Formula; Symmetry; Method; Result
orthorhombic LuTl₂; Cmmm, no. 65; r2SCAN; formation energy -0.24 eV per atom
cubic Cs₃AgI₄; I4̄3m, no. 217; HSEsol; V/N 45.1 A^3/atom